Computed values

At the DD-r2SCAN level, the vacancy-silicon pair (Vac_O–Si_La) in hexagonal lanthanum oxide (ground-state structure at each charge state q) (remark: not checked against measurements) shows a lowest eigenvalue of the elastic dipole tensor in charge state +1, with the Fermi level at the VBM (positive for lattice expansion) of -10.8 eV, an intermediate principal double-force moment of the defect (elastic dipole, positive = expansive), charge +1, Fermi level at the top of the valence band of -9.2 eV and a maximum principal elastic dipole, charge +1, E_F − E_VBM = 0 (positive for expansion) of 4.4 eV.
According to rev-vdW-DF2//r2SCAN+rVV10, AlMe2Cl adsorbed on InP(100)-(2×2), ending in P dimers with one H each (coverage 0.72 per nm², reacted: split into AlCH3Cl (on P) and CH3 (on P), 1 Al-C bond opened) (remark: not checked against measurements; counts from the monomer, though the vapour can be largely dimers; other products may be lower) has an adsorption energy of the reacted state relative to the gas-phase molecule (negative if exothermic) of -1.92 eV.
At the scalar-relativistic r2SCAN level, an isolated system of one neutral cesium atom and one neutral lutetium atom (lowest-energy electronic solution found) shows a ΔE from the lowest to the next-lowest electronic configuration found at R = 1.4 Å of 0.15 eV, a ΔE from the lowest to the next-lowest electronic configuration found at R = 1.5 Å of 0.36 eV, a ΔE from the lowest to the next-lowest electronic configuration found at R = 1.6 Å of 0.13 eV, a ΔE from the lowest to the next-lowest electronic configuration found at R = 1.8 Å of 0.01 eV, a ΔE from the lowest to the next-lowest electronic configuration found at R = 2 Å of 0.18 eV and a ΔE from the lowest to the next-lowest electronic configuration found at R = 2.2 Å of 0.38 eV.
According to rev-vdW-DF2 on r2SCAN+rVV10 geometries, one Ar atom in amorphous Si3N4 (at one cell's bottleneck, in a ring of 6 Si and 6 N atoms, centred 1.3 Å from the nearest atom of the undisturbed glass, closest contact Ar to Si 2.24 Å) (remark: not checked against measurements; a learned potential made the glass; bonds of the glass change; a lower path may be missing) has an overall permeation barrier along the optimal minimum-energy path (MEP) through the glass, referenced to the isolated gas species of 7.70 eV and an E_a for diffusion (highest transition state on the easiest route through the glass vs. the most stable site) of 5.31 eV.
According to PBE0-D3(BJ)/SMD//B3LYP-D4 with 12 explicit outer waters, the ligand exchange [MoO2(C6H5O2)(OH)(H2O)] + C6H6O2 → [MoO2(C6H5O2)2] + 2 H2O in water (ligand, in any protonation state: catecholate) (remark: not checked against measurements, and ωB97M-V/SMD's mean absolute error on binding constants is 1.8 log units) has a log10(K_eq) at T = 25 °C of 0.5.
At the r2SCAN with half a core hole level, an O atom (neighbours Ga at 1.86 Å (which has 5 O), Zn at 1.96 Å (4 O), In at 2.08 Å (6 O); 2.16 Å from the defect) at an O vacancy (charge +2; the missing O was bonded to 2 In and 1 Ga; nearest metals In at 2.2 Å, In at 2.5 Å, Ga at 3.0 Å, Ga at 3.1 Å and In at 3.3 Å) in amorphous InGaZnO_x (In/Ga/Zn molar ratio 3/1/2) (remark: such values missed their lab check; a learned potential made the glass; includes a lasting rearrangement of the glass) shows an oxygen K-edge absorption threshold shift ΔE relative to the same atom in the absence of the defect of -0.62 eV and an O K-edge XAS centroid shift vs. the same atom in the defect-free structure of 0.18 eV.
At the RPBE//rev-vdW-DF2 level, the reaction Ta((CH3)3CNH)N* → Ta((CH3)3CN)N* + H* on N-terminated ε-TaN(10-11) (remark: this method puts whole depositions too far uphill) shows a reaction energy relative to isolated adsorbed species, without coadsorbate interactions of -0.74 eV.
At the optB88-vdW//r2SCAN+rVV10 level, the reaction O-H* + butanal → O-(butanal·H)* on amorphous SiO2 with 4.1 OH per nm² (1.45 nm² cell) (remark: not checked against measurements; one patch of a glass that a learned potential made; the slab has a lower form) shows a reaction energy from the separated reactants to the adsorbed products of -0.81 eV.
At the r2SCAN+rVV10 level, an unsupported 5-cation-layer (111) slab cleaved from ferroelectric o-Hf0.5Zr0.5O2 (Pca21) (polar axis c, Hf and Zr in alternate planes, at -1.5% biaxial strain, with 1 × (OH⁻ added on the positive face and H⁺ added on the negative face) per 44 Å² cell) (remark: not checked against measurements) shows an interlayer separation Δz between cation planes 1 and 2 (plane 1 at the positive polar surface) of 2.994 Å, an interlayer separation Δz between cation planes 2 and 3 (plane 1 at the positive polar surface) of 2.979 Å, an interlayer separation Δz between cation planes 3 and 4 (plane 1 at the positive polar surface) of 2.991 Å and an interlayer separation Δz between cation planes 4 and 5 (plane 1 at the positive polar surface) of 2.977 Å.
According to r2SCAN, an extra Ba atom in organosilicate glass (SiCOH) with one methyl group to each Si (charge 0, mean over cells' lowest sites) (remark: the glass is a bond-switching model) has a net Bader charge of Ba of 1.65 e and a total magnetic moment of 0 μB.
According to PBE0-D3(BJ) on r2SCAN+rVV10 geometries, the reaction Al-N + HF → Al-F + H-N of one molecule with one Al-N bond in amorphous-phase AlN (one typical site: 1.86 Å bond, attacked Al with 4 N neighbors, leaving N with 4 Al neighbors, angles to the bond 84°, 112° and 136°) (remark: a learned potential made the glass; the molecule falls apart with no barrier; the attacked bond doesn't fully break) has a calculated Γ-point band gap of the product supercell of 4.52 eV.
According to B2GP-PLYP-D3(BJ)//ωB97X-D3(BJ), the gas-phase dissociative electron attachment e⁻ + NEt → C2H5⁻ + N (parent molecule: ethylnitrene) (remark: not checked against measurements) has a thermochemical reaction threshold ΔE(0 K) of 3.37 eV.
According to optB88-vdW//r2SCAN+rVV10, the reaction [C2H3O2]* + Mo(C6H6)2 → [C2H3O2]Mo(C6H6)* + C6H6 at a full inhibitor layer of acetic acid (bound by AcOH → C2H3O2* + ½ H2; 5.6 per nm²), less one molecule per cell, on pristine TiN(100) (A = 1.78 nm² per cell) (remark: not checked against measurements; a structure isn't fully relaxed; from a constrained structure, not a true saddle) has an E_TS − E(separated reactants) of 2.31 eV.
According to r2SCAN ΔSCF on r2SCAN+rVV10 geometries, a surface O atom (bonded to H and Al, and to Si of the adsorbate; donating an H bond to O; 0.3 Å above the adsorbate-free surface's top heavy atom) beside intact adsorbed SiCl2 on hydroxylated α-Al2O3(0001), with 15.3 bridging OH per nm² (coverage 0.73 per nm²) (remark: its lab check passed, but had no case like this) has an E_B(O 1s) (adsorbate-free surface E_vac = 0, calibrated to one experimental line) of 536.57 eV, an O 1s chemical shift referenced to the substrate's own O 1s line of 2.32 eV, an initial-state contribution to the O 1s core-level shift relative to the substrate peak of 2.12 eV and an O 1s final-state shift vs. the substrate line of 0.20 eV.
At the transition-state theory on r2SCAN+rVV10 level, a single W adatom on W(110) with Mg in a quarter of its top layer (remark: not checked against measurements; the added element's arrangement is assumed; the prefactor is assumed, and may be tenfold off) shows an exchange frequency per pathway with a surface atom at 25 °C of 1.3e-30 s⁻¹, an exchange frequency per pathway with a surface atom at 100 °C of 4.8e-22 s⁻¹, an exchange frequency per pathway with a surface atom at 250 °C of 2.9e-12 s⁻¹ and an exchange frequency per pathway with a surface atom at 400 °C of 7.6e-07 s⁻¹.
At the PBE0-D3(BJ)/SMD//B3LYP-D4 level, the breaking of the Si-N bond by HF2⁻(aq) in SiN_x modeled as the cluster Si(NH2)F2-NH2 (extra explicit waters: 3, etchant: 1 M, mechanism: associative) (remark: this method missed its lab check) shows a Gibbs energy ΔG at 25 °C of the third intermediate (an adduct) referenced to infinitely separated reactants of -45.9 kJ/mol, a G(TS4) − G(separated reactants) for Si-N cleavage at 25 °C of -14.1 kJ/mol and a ΔG(separated reactants → product complex) at 25 °C of -91.5 kJ/mol.
At the r2SCAN level, a Ga atom (bonded to 4 O; to 5 O without the defect; 2.54 Å from the defect) at an O vacancy (charge 0; the missing O was bonded to 1 In, 2 Ga and 1 Zn; nearest metals Ga at 1.7 Å, Zn at 1.8 Å, In at 2.4 Å, Ga at 2.5 Å and Ga at 3.4 Å) in InGaZnO4 in a low-density amorphous state at 5.53 g/cm³ (remark: such values missed their lab check; a learned potential made the glass) shows a quadrupole interaction constant C_Q of the ⁷¹Ga nucleus of 4.0 MHz and an electric-field-gradient (EFG) asymmetry η of 0.51.
According to RPBE, a single Ru adatom on Co(0001) with Si in a quarter of its top layer (remark: not checked against measurements; the added element's arrangement is assumed) has an E_a for hopping along the fast-diffusion direction of 0.404 eV.
At the r2SCAN level, carbon incorporated on the oxygen sublattice in beta-gallium oxide [C2/m] (defect charge 0, O site with CN = 3, host d(O–Ga) = 1.84–1.94 Å) (remark: such values missed their lab check) shows an initial-state O 1s BE shift vs. pristine bulk (one atom, 1.6 Å from defect center) of 2.11 eV, an initial-state chemical shift of the O 1s binding energy with respect to the defect-free host, averaged over 2 atoms located 2.8 Å from the center of the defect of -0.28 eV, an initial-state chemical shift of the O 1s binding energy with respect to the defect-free host, averaged over 2 atoms located 2.9 Å from the center of the defect of -0.13 eV, an oxygen 1s initial-state chemical shift in binding energy, referenced to the perfect lattice and averaged over the 2 atoms in the lower-valued of 2 distinct sets lying 3.1 Å from the centre of the defect of -0.23 eV and an initial-state ΔE_B(O 1s) w.r.t. perfect crystal (avg. of 2 atoms at r = 3.1 Å from defect center, higher-valued of 2 site types at this r) of -0.06 eV.
At the PBEsol level, H (interstitial) at the CSL interface between MoSi2(110) (tetragonal) and TaN(0001) (WC prototype, N-terminated) (1 solute per 0.71 nm², 4:9 surface unit cell match, twist angle 0.1°, TaN strain 2.8% and 2.5%) (remark: the same calculation in r2SCAN missed its lab check; an idealized interface, with no sites tried inside the TaN; the fracture surfaces are metastable) shows a Rice-Wang change in work of separation per solute atom, solute on the MoSi2 fracture surface (negative if embrittling) of 0.12 eV.
At the r2SCAN on r2SCAN+rVV10 geometries level, 2H-WSe2:P (P63/mmc, 6.25% Se-site substitution, [P] = 2.0×10²¹ cm⁻³) (bulk layered host at its undoped r2SCAN+rVV10 lattice constants, regularly spaced neutral dopants, without spin-orbit effects) (remark: the same calculation in HSE06 missed its lab check) shows a calculated Δ(E_C − E_V) on doping for the host-like band edges of -0.271 eV.
According to r2SCAN+rVV10, one Al atom on free-standing pristine monolayer h-BN (remark: not checked against measurements) has a penetration barrier through the sheet from the landing site of 5.69 eV.
According to transition-state theory on rev-vdW-DF2//r2SCAN+rVV10, the reaction [C4H9S]* + HfCl4 → Cl* + [C4H9S]HfCl3 at a full inhibitor layer of butanethiol (bound by BuSH + OH* → C4H9S* + H2O; 4.1 per nm²) on amorphous MoO3 with 4.1 OH per nm² (a model of molybdenum's native oxide) (1.46 nm² cell, gas at 10 Pa) (remark: not checked against measurements; from a constrained structure, not a true saddle; one patch of a glass that a learned potential made; the products lie above the transition state; with estimated vibrations) has an Arrhenius activation energy referenced to the adsorbed state at 250 °C of 1.19 eV, a log10 of the surface reaction rate constant relative to the adsorbed state, k in s⁻¹, T = 250 °C of 1.6 and a log10 of the reaction probability per surface collision at 250 °C of -12.4.
At the B2GP-PLYP-D3(BJ)//ωB97X-D3(BJ) level, the electron-induced heterolytic cleavage WO3 → WO2⁺ + O⁻ in the gas phase (remark: not checked against measurements) shows a thermochemical reaction threshold ΔE(0 K) of 13.55 eV.
At the harmonic transition-state theory on optB88-vdW//rev-vdW-DF2 level, the BHOH* fragmentation step giving BH* + OH* on an Mo(321) slab (remark: the same calculation in rev-vdW-DF2 missed its lab check on barriers) shows a log10 of the rate constant of the forward reaction in s⁻¹ at 200 °C of 8.9, a log10 of the rate constant of the forward reaction in s⁻¹ at 300 °C of 9.6, a log10 of the rate constant of the forward reaction in s⁻¹ at 400 °C of 10.1 and a log10(k_rev/s⁻¹) at 300 °C, per site at unit coverages of 3.7.
According to PBEsol ΔSCF on r2SCAN+rVV10 geometries, a C atom (in C6H19N2Si, which has no bond to the surface; bonded to 3 H and Si; C-Si 1.86 Å) of reacted SiMe2(NMe2)2 (turned into C6H19N2Si (with H from the slab, with no bond to the surface)) on hydroxylated anatase TiO2(001), with 4.7 terminal OH per nm² (coverage 0.78 per nm²) (remark: not checked against measurements; the real surface's full reconstruction is left out; other products may be lower) has a change in C 1s binding energy from that of C bonded to one Si and 3 H in bis(dimethylamino)dimethylsilane vapour of 1.37 eV.
According to ωB97M(2)//PBE0-D3(BJ), the gas-phase reaction Si(iBu)Cl3 → SiHCl3 + Me2C=CH2 (remark: not checked against measurements) has a ΔH(298 K) of reaction of 128.3 kJ/mol.
According to HSE06 + transition-state theory with a kT/h prefactor, O vacancy near the amorphous HfO2/amorphous Al2O3 interface (0.1 Å into the amorphous Al2O3 from interface 1, total charge +2, reaction: H in the O vacancy + H on a nearby anion → the vacancy + H2) (remark: one path at one site in one model; not checked against measurements) has a log10(k_forward [s⁻¹]), ZPE included, at 125 °C of 9.5, a log10(k_forward [s⁻¹]), ZPE included, at 400 °C of 11.1, a zero-point-corrected log10 of the reverse reaction rate in s⁻¹ at 125 °C of -3.0 and a zero-point-corrected log10 of the reverse reaction rate in s⁻¹ at 400 °C of 3.7.
At the HSE06 + Boltzmann transport with a constant relaxation time level, Nb2OsB2 [P4/mnc] (r2SCAN structure) (remark: the same calculation in r2SCAN missed its lab check on Hall coefficients for a constant mean free path) shows an initial slope dρ_H/dB of the ordinary Hall resistivity for B ∥ a at 295 K (negative if electron-like) of 4.83 ×10⁻¹⁰ m³/C, a low-field ordinary Hall coefficient R_H at 295 K for B ∥ c of -7.41 ×10⁻¹⁰ m³/C and a direction-averaged ordinary low-field Hall coefficient R_H at 295 K (negative for electrons) of 0.750 ×10⁻¹⁰ m³/C.
At the r2SCAN + Landauer transport level, the Σ3 (11-1)/(-1-15)[1-10] asymmetric tilt grain boundary in rock-salt TaC (remark: this method missed its lab check on pure metals' clean boundaries; may not be converged) shows a specific resistance of 2.79 fΩ m², a R̄ (incident from (11-1) grain) of 76.5 %, a R̄ (incident from (-1-15) grain) of 73.6 % and a Landauer conductance per unit area of 0.2687 ×10¹⁵ S/m².
According to r2SCAN+rVV10, Pd_2 supported on CH3-passivated Si(111), every top-layer Si atom capped by a single CH3 (remark: a lower structure may have been missed; this method missed its lab check; reactions weren't searched for, so a lower one may exist) has an energy difference E(surface bonds broken) − E(lowest intact form) of -2.58 eV.
At the r2SCAN-D4//ωB97X-D3(BJ) level, the dissociative (e,2e) reaction of gas-phase YO leading to O⁺ and atomic Y (remark: not checked against measurements; an atom's spin-orbit lowering may be too small) shows a thermochemical reaction threshold ΔE(0 K) of 21.06 eV.